Computed values

Mo replacing Zn in B4 ZnO (defect charge of +4) was studied in HSE06 (remark: rough, as an atom is too loosely held to be harmonic), where its stretching force constant between Mo and O (the nearest O) equals 32.0 eV/Å² and its stretching force constant between Mo and O (the 2nd to 4th nearest O) equals 30.0 eV/Å².